DFT results

We ran HISS on Gd2Co2Si5Ge (Amm2, No. 38) and found that its density of states within about 0.4 eV of the Fermi energy is 0.220 states/eV per atom, its DOS spin polarization near EF is 2.86 %, its highest spin magnetic moment among all atomic sites is 7.073 μ_B and its mixing energy relative to GdCoSi3 and GdCoGe3 in the I4mm structure is -1.114 meV per atom.
We ran LDA on La2RuAlO6 (R-3, No. 148) and found that its density of states within about 0.4 eV of the Fermi energy is 0.449 states/eV per atom, its DOS spin polarization near EF is -42.40 % and its highest spin magnetic moment among all atomic sites is 0.697 μ_B.
We ran r2SCAN+D3(BJ) on 4Hb-TaS2 (P63/mmc, No. 194) (biaxially strained by -1% in the (0001) plane) and found that its density of states within about 0.4 eV of the Fermi energy is 0.496 states/eV per atom, its strain-induced change in total energy is 3.128 meV per atom and its mean in-plane stress σ∥ (positive = tensile) is -2.654 GPa.
We ran WC on SiGe2P4 (Fd-3m, No. 227) and found that its density of states within about 0.4 eV of the Fermi energy is 0.498 states/eV per atom and its mixing energy relative to Ge3P4 and Si3P4 in the Fd-3m structure is 47.73 meV per atom.
We ran r2SCAN on Nb4W (P-1, No. 2) and found that its density of states within about 0.4 eV of the Fermi energy is 1.114 states/eV per atom and its highest Gamma-point phonon wavenumber of the calculated cell is 221.8 1/cm.
We ran PBEsol on CaNi4S8 (R-3m, No. 166) and found that its density of states within about 0.4 eV of the Fermi energy is 0.713 states/eV per atom and its highest Gamma-point phonon wavenumber of the calculated cell is 356.2 1/cm.
When B1 ZrC is calculated with r2SCAN+rVV10, the density of states within about 0.4 eV of the Fermi energy is 0.135 states/eV per atom.
When Co3Pt6Cu2Ni (C2/m, No. 12) is calculated with rVV10, the density of states within about 0.4 eV of the Fermi energy is 1.080 states/eV per atom, the DOS spin polarization near EF is -47.78 % and the highest spin magnetic moment among all atomic sites is 1.884 μ_B.